Simulation summary

Formula & Space group & System & Theory & Remark & Result & observed \\
\hline
LaScCu2O4 & P-3m1 & - & MACE-MPA-0+D3(BJ) (machine-learned potential) & - & lowest optical-branch frequency at the BZ center (negative for an imaginary mode) 40.40 1/cm & - \\
monoclinic K$_3$La$_3$S$_3$SeTe$_2$ & Cm, no. 8 & - & MACE-MPA-0 (machine-learned potential) & - & G$_H$ 17.43 GPa; E$_{VRH}$ 43.51 GPa; highest Γ-point phonon frequency of the simulation cell 197.6 1/cm; alloy formation enthalpy from the R3m parent compounds KLaSSe and KLaSTe 4.075 meV atom⁻¹; isotropic Poisson ratio (VRH) 0.248; aggregate compressional wave velocity V$_P$ 3.617 km s⁻¹ & - \\
rhombohedral AgInS$_2$ & R3m, no. 160 & - & DFT-PBEsol & without LO-TO splitting & maximum zone-center phonon frequency (no LO-TO splitting) 322 1/cm & - \\
tetragonal GaNi$_2$Pd & P4/mmm, no. 123 & fixed PdNi$_2$Al cell & DFT-HSE06 & - & net spin moment 0.3 μB per atom & - \\
Ba2Sr2Zn4Si3Ge & I4mm & - & PET-OMAD-S (machine-learned potential) & - & G$_H$ 25.02 GPa; E$_{VRH}$ 61.82 GPa; C$_{11}$ 89.33 GPa; C$_{12}$ 11.50 GPa; C$_{13}$ 26.19 GPa; C$_{33}$ 50.38 GPa & - \\
rhombohedral Al$_5$N$_2$P$_3$ & R3m, no. 160 & uniaxial strain ε = -2.4% along [11$\bar{2}$0] & DFT-PBEsol & - & total energy per atom referenced to zero strain 4.006 meV atom⁻¹; uniaxial stress (tension positive) -3.476 GPa & - \\
monoclinic Al$_4$In$_2$N$_3$P$_3$ & Cm, no. 8 & - & DFT-r2SCAN & - & ΔE$_f$ -0.7 eV/atom & - \\
trigonal GeI$_6$SbTl & P312, no. 149 & - & PET-OMat-S (machine-learned potential) & without LO-TO splitting & maximum zone-center phonon frequency (no LO-TO splitting) 147 1/cm & - \\
tetragonal AlRu$_3$Ti$_4$ & P4/mmm, no. 123 & - & DFT-r2SCAN & - & phonon-induced electrical resistivity parallel to the basal plane at 300 K 54.23 μΩ·cm; e-ph resistivity at 300 K (I ∥ c) 82.39 μΩ·cm; dimensionless electron–phonon coupling λ$_{el}$-ph 0.435; electron mean free path λ (300 K) 5.425 nm & - \\
tetragonal Au$_4$In$_3$Zn & P4/mmm, no. 123 & - & DFT-HSE06 & doubtful: it includes the strain energy of another functional's geometry & ΔE$_f$ -0.1 eV/atom & - \\
chalcopyrite AgGaS$_2$ & - & -1.5% (110) biaxial strain & DFT-HSE06 & - & unit-cell edge length a 5.767 Å; length of lattice vector c 10.31 Å; theoretical density 4.686 g/cm³; average nearest-neighbour interatomic distance 2.345 Å; d$_{min}$(Ag–first shell) 2.547 Å; distance from Ag to its farthest first-shell neighbor 2.567 Å & unstrained AgGaS2 (chalcopyrite, I-42d): a = 5.75 Å (300 K), density = 4.72 g/cm³ (X-ray) \\
monoclinic ordered AgBTeS$_{0.5}$Se$_{0.5}$ & C2, no. 5 & - & DFT-PBEsol & - & orientationally averaged effective hole mass (harmonic average) 0.360 m₀; highest Γ-point phonon frequency of the simulation cell 631.9 1/cm & - \\
orthorhombic RuSi$_2$Zr$_2$ & Immm, no. 71 & uniaxial strain ε = -0.5% along [001] & PET-OMat-S (machine-learned potential) & - & total energy per atom referenced to zero strain 0.347 meV atom⁻¹; uniaxial stress (tension positive) -1.307 GPa & - \\
Ca2AuN & R-3m & - & DFT-PBEsol & - & theoretical min. direct gap 0.619 eV & - \\
Li2Ga2SeS3 & C2 & - & TASK & - & conduction-band effective mass 0.57 m₀ & - \\
tetragonal Br$_4$Cs$_2$I$_2$Ti & I4/mmm, no. 139 & - & r2SCAN+D3(BJ)-ATM & - & volume per atom 37 A^3/atom & - \\